First-principles data

RPBE//rev-vdW-DF2 predicts that the surface reaction CH3CH2CH2C_ads → CH3CH2CHC_ads + H_ads on single-crystal Ir(111) has an activation barrier from the adsorbed reactant of 0.98 eV.

transition-state theory on optB88-vdW//r2SCAN+rVV10 predicts that tetrakis(dimethylamido)hafnium adsorbed on a full inhibitor layer of 3-hexyne (bound by hexyne → C6H9* + ½ H2; 3.4 per nm²) on bare W(110) surface (1.48 nm² surface unit cell, gas-phase pressure of 10 Pa) (remark: not checked against measurements; with estimated vibrations) has a log10 of the equilibrium fractional coverage by the intact molecule, ignoring reactions (250 °C) of -7.3.

r2SCAN+rVV10 predicts that the band of the bend of SiH bonded to Ge and two Si (2 modes per cell) at the reacting site after the step SiH2Cl2(g) → SiHCl2* + H* (at the two atoms of one dimer (bare Si and bare Si)) on clean Si0.75Ge0.25(001)-2×1 (2.4 nm² cell) (remark: the product may have lower forms) has a harmonic wavenumber of the band's lowest mode of 606 cm-1 and a harmonic wavenumber of the band's highest mode of 619 cm-1.

PBEsol predicts that wurtzite AlN with Be on 25% of the cation sites and Si on 25% of the cation sites (stress-free, one quasi-random Al24Be12Si12N48 cell, single domain) (remark: not checked against measurements) has a piezoelectric constant e33 of 1.23 C/m², a piezoelectric constant e31 of -0.41 C/m², a piezoelectric constant e15 of -0.22 C/m² and a piezoelectric constant e31,f of a clamped film of -0.74 C/m².

HSE06 on r2SCAN geometries predicts that an O atom (bonded to 2 In and 2 Zn; 2.74 Å from the defect) at an O vacancy holding two H (charge +2; as one H on metal and a hydroxyl; the missing O was bonded to 2 Ga and 1 Zn; nearest metals Ga at 1.8 Å, Zn at 1.9 Å, Ga at 2.4 Å, In at 2.8 Å and Zn at 3.6 Å) in amorphous InGaZnO4 quenched at 270 K/ps (remark: such values missed their lab check; a learned potential made the glass; includes a lasting rearrangement of the glass) has a quadrupole coupling C_Q of ¹⁷O of -2.52 MHz.

LDA gives polar orthorhombic (Pca21) Hf0.5Zr0.5O2 with Ce on 6.25% of the cation sites (clamped to the polar phase's (111) plane at -1% biaxial strain, in its own lowest orientation, one quasi-random Hf15Zr15Ce2O64 cell) (remark: not checked against measurements) a shortest edge of the pseudocubic cell of 5.013 Å, a middle edge of the pseudocubic cell of 5.032 Å and a longest edge of the pseudocubic cell of 5.186 Å.

r2SCAN+rVV10//rev-vdW-DF2 gives the surface reaction COH_ads → CO_ads + H_ads on single-crystal Ni(111) (remark: the same calculation in rev-vdW-DF2 missed its lab check) an activation barrier from the adsorbed reactant of 1.07 eV.

optB88-vdW//r2SCAN+rVV10 gives the reaction O-[C4H12NSi]* + Hf(MeCp)2Me(OMe) → O-Hf(MeCp)2(OMe)* + [C4H12NSi]Me (Hf(MeCp)2Me(OMe) = methoxo(methyl)bis(methylcyclopentadienyl)hafnium) at a full inhibitor layer of bis(dimethylamino)dimethylsilane (bound by SiMe2(NMe2)2 + H* → SiC4H12N* + C2H7N; 2.1 per nm²), less one molecule per cell, on non-crystalline SiO2 with 4.1 surface OH groups per square nanometer (surface cell area 1.45 nm²) (remark: not checked against measurements; one patch of a glass that a learned potential made; the reference layer relaxed to a lower form; the slab has a lower form) a reaction energy (from the separated reactants to the adsorbed products) of -0.43 eV and a reaction energy (from the separated reactants to the separated products) of -0.34 eV.

RPBE//rev-vdW-DF2 predicts that SiH3OC(CH3)(CHC(CH3)(O)) adsorbed on the Cu (111) facet (remark: the same calculation in rev-vdW-DF2 missed its lab check; a lower, chelated state may have been missed; some starts fell apart, so it may be short-lived) has an adsorption energy (negative if bound) of 0.87 eV and a formation energy (against CH4(g), H2O(g), SiH4(g) and H2(g)) of 7.07 eV.

B3LYP-D4/C-PCM gives the third intermediate in the aqueous cleavage of the Si-O bond of Si(CH2Cl)(OH)2-OSiH3 (a cluster model of a low-k film or a silane's monolayer) by HF with H3O⁺ (3 further explicit waters, etchant at 1 mol/L, its parts already together, associative path; at this point: adduct) a Si-O distance (bond to the leaving group) of 1.974 Å, a Si-F distance (new bond) of 1.686 Å and an angle between the new bond and the bond to the leaving group of 175 degrees.

HSE06 predicts that Cr at the B position in cubic AsB (F-43m, no. 216) (net charge: +1, number of unpaired electrons: 2) (remark: from a small supercell, whose images affect the defect strongly) has a distance from Cr to As (the 4 nearest As) of 2.30 Å and a stretching force constant between Cr and As (the 4 nearest As) of 12.6 eV/Å².

PBEsol ΔSCF on r2SCAN geometries predicts that a missing N atom in BN (F-43m, no. 216) (charge +3, atom: B with 3 N at 1.46 Å, 1.9 Å from the defect) (remark: such values missed their lab check, which had only other elements; less sure, as charge may have moved towards the hole) has a core-level B 1s binding-energy shift (relative to the perfect crystal) of 2.19 eV.

r2SCAN+rVV10 gives polar orthorhombic (Pca21) ZrO2 with Y on 6.25% of the cation sites and Ta on 6.25% of the cation sites (no applied stress, one quasirandom Zr28Y2Ta2O64 supercell, lowest-energy route found for polarity inversion of 32 f.u., path unconstrained) (remark: not checked against measurements) a switching barrier of 31.6 meV per formula unit.

CCSD(T)//PBE0-D3(BJ) gives the gas-phase reaction GeCl2(C2H4) → GeCl2 + C2H4 (remark: not checked against measurements; a ligand is only loosely held) a bond dissociation enthalpy at 298 K of 20.1 kJ/mol.

rev-vdW-DF2//r2SCAN+rVV10 gives RuO4 adsorbed on a full inhibitor layer of ethanethiol (bound by EtSH → C2H5S* + ½ H2; 5.0 per nm²), less one molecule per cell, on bare TiN(100) surface (surface cell area 1.78 nm²) (remark: not checked against measurements) a molecular adsorption energy (negative if bound) of -5.64 eV.

r2SCAN+rVV10 gives Hf(NMe2)4 adsorbed on chlorinated monoclinic HfO2(-111), with 2.3 terminal Cl and 6.9 bridging Cl per nm² (intact molecule, surface coverage 0.76 nm^-2) (remark: not checked against measurements) an adsorption energy (negative if bound) of -0.72 eV.

ωB97M-V/SMD//B3LYP-D4 gives the NH3-assisted Ge-Si hydrolysis step in aqueous etching of SiGe (modeled by the GeH2(SiH3)-SiH3 cluster) (direct mechanism with no adduct intermediate, 3 additional explicit waters, etchant concentration 1 mol/L) (remark: this method missed its lab check; ωB97M-V's barriers for Ge and SiGe are far above those from measured etch rates) a Gibbs energy barrier at 25 °C (largest rise from the reactants or any minimum reached first) of 154.4 kJ/mol, a log10 of the Eyring rate per bond in s⁻¹ (25 °C, 1 mol/L of etchant) of -14.3 and a log10 of the second-order Eyring rate constant per bond in L mol⁻¹ s⁻¹ (25 °C, dilute limit) of -14.3.

PBEsol on HSE06 geometries gives Ti at the Ga position adjacent to a missing Ga atom in beta-Ga2O3 (C2/m, no. 12) (charge 0, spin 1, on the Ga site with 4 O at a mean 1.84 Å and the Ga site with 4 O at a mean 1.84 Å, about C2h symmetry, nucleus: Ga with 4 O at 1.83 to 1.88 Å, 3.25 Å from the atom with the most spin, mean of 4 alike) a quadrupole coupling eQVzz/h of ⁶⁹Ga of 14.7 MHz and a net spin on the atom (in its Voronoi cell) of -0.001 electrons.

ωB97M-V/C-PCM//B3LYP-D4 predicts that the aqueous reaction H2O2 + Ge(OH)3(OGeF2(OH)) → GeF2(OH)(OOH) + Ge(OH)4 (undissociated molecules at 1 mol/L in pure water, no explicit solvent) (remark: checked against only a few measurements) has a Gibbs energy of reaction at 25 °C of 27.5 kJ/mol.

PBE0-D3(BJ) predicts that gaseous TiCl4 has a dipole moment of 0.00 D, a HOMO energy of -9.63 eV, a calculated HOMO-LUMO gap of 5.93 eV, a zero-point energy of 15.2 kJ/mol, a standard entropy at 298 K of 351 J/(mol K) and a harmonic wavenumber of the strongest infrared band of 509 cm-1.

transition-state theory with Eckart tunneling on ωB97M-V//ωB97X-D3(BJ) predicts that the ligand redistribution Ni(CH2CHCH2)2(g) + AlH3(g) → NiH(CH2CHCH2)(g) + AlH2(CH2CHCH2)(g) (remark: not checked against measurements; in ωB97M-V at 300 °C it's limited by the products' separation, so only an upper bound; overstated, as the saddle lies below the reactants; the pair may be trapped as a complex) has a log10 of the rate constant in cm³ molecule⁻¹ s⁻¹ (100 °C, high-pressure limit) of -22.2, a log10 of the rate constant in cm³ molecule⁻¹ s⁻¹ (200 °C, high-pressure limit) of -18.9, a log10 of the rate constant in cm³ molecule⁻¹ s⁻¹ (300 °C, high-pressure limit) of -16.7 and a log10 of the rate constant in cm³ molecule⁻¹ s⁻¹ (400 °C, high-pressure limit) of -15.2.

HSE06 on r2SCAN geometries predicts that an In atom (bonded to 5 O; 3.99 Å from the defect) at interstitial H (charge +1; as a hydroxyl; nearest metals Zn at 2.5 Å, In at 2.6 Å, In at 2.7 Å, In at 2.9 Å and In at 3.2 Å) in amorphous In-Ga-Zn oxide (In:Ga:Zn = 2:1:1) (remark: such values missed their lab check, which had only other elements; a learned potential made the glass) has a quadrupole coupling C_Q of ¹¹⁵In of -206 MHz.

r2SCAN+rVV10 gives a single Rh adatom on monolayer WS2 (unreacted with the surface) (remark: this method missed its lab check) a binding energy against the free atom (positive if bound) of 2.67 eV.

rev-vdW-DF2 on r2SCAN+rVV10 geometries predicts that the reaction Si-CH3 + H2O → Si-OH + CH4 of one molecule with one Si-CH3 bond in Si27C18O45H54 supercell representing low-k OSG (SiCOH) with 2 terminal methyls per 3 Si (one bond chosen for product stability, 1.84 Å long, coordination 3 O + 1 C at the attacked Si and 3 H + 1 Si at the leaving C, angles to the bond at that C 107°, 112°, 113°) (remark: barely checked against measurements; the glass is a bond-switching model; probably about 0.2 eV too low, to judge by coupled cluster on molecules) has a transition-state energy (relative to the free gas and the empty glass) of 1.92 eV and an activation barrier (from the molecule's lowest state beside the bond) of 2.06 eV.

rev-vdW-DF2//r2SCAN+rVV10 gives the reaction 1/2 H2(g) → H(surface) on 4H-SiC(0001), with one H on each top Si atom, after adsorbing 8.1 H per nm² (0.98 nm² supercell) (remark: r2SCAN+rVV10 missed its lab check on metals; a rebuilt layer, which a real surface needn't reach; on the hexagonally stacked one of this polytype's two terraces) a mean reaction energy (from zero up to this coverage) of 0.16 eV and a mean reaction energy (from 6.1 per nm² up to this coverage) of 0.00 eV.

harmonic transition-state theory on RPBE//rev-vdW-DF2 predicts that the reaction N2* → 2 N* on N-terminated ε-TaN(10-11) has a log10 of the forward rate constant in s⁻¹ (200 °C) of 2.4, a log10 of the forward rate constant in s⁻¹ (300 °C) of 4.2, a log10 of the forward rate constant in s⁻¹ (400 °C) of 5.6, a log10 of the backward rate constant in s⁻¹ (300 °C, per site at unit coverages) of -9.8 and a log10 of the reaction probability per collision from the gas (300 °C) of -4.6.

LDA predicts that wurtzite Zn0.67Mg0.33O with La on 12.5% of the cation sites and compensating vacancies on 6.25% of the cation sites (stress-free, one quasi-random Zn23Mg16La6O48 cell) (remark: not checked against measurements) has a longitudinal sound speed along c at open circuit of 5.93 km/s.

B3LYP-D4/C-PCM with no outer waters gives the uncharged aqueous species [Au(C5H7O2)(H2O)] (linear, singlet, ligand bound by 1 C; ligand, in any protonation state: acetylacetonate) a bond length from Au to the ligand's C of 2.084 Å and a bond length from Au to water of 2.163 Å.

RPBE//rev-vdW-DF2 gives the bond-breaking step that turns adsorbed Sc(C2H5)I2 into adsorbed Sc(C2H4)I2 plus hydrogen adatom on Al/Sc-terminated Al3Sc(111) (remark: the barrier may be too low, as DFT didn't follow the whole path) an activation barrier from the adsorbed reactant of 0.81 eV.

r2SCAN+rVV10 gives the reaction B-N + NH3 → B-NH2 + H-N of one molecule with one B-N bond in amorphous SiBCN (hydrogen content 8 at.%, cell composition Si28B24N54C8H10) (at one 1.51 Å bond picked for a low product, with the attacked B bonded to 3 N, and the leaving N to 1 B and 2 Si at angles of 96° and 105° to the bond, before the molecule comes) (remark: the glass is a bond-switching model) a Bader charge of the attacked B of 2.26 e and a Bader charge of the leaving N of -2.31 e.

optB88-vdW//rev-vdW-DF2 gives the bond-breaking step that turns adsorbed HCHO into adsorbed HCO plus hydrogen adatom on Al/Ni-terminated NiAl(110) (remark: not checked against measurements) a reaction energy (each species adsorbed separately) of 0.34 eV.

r2SCAN-D4//PBE0-D3(BJ) gives the gas-phase reaction GaFCl2 → GaCl2 + F (remark: not checked against measurements) a bond dissociation enthalpy at 298 K of 497.5 kJ/mol.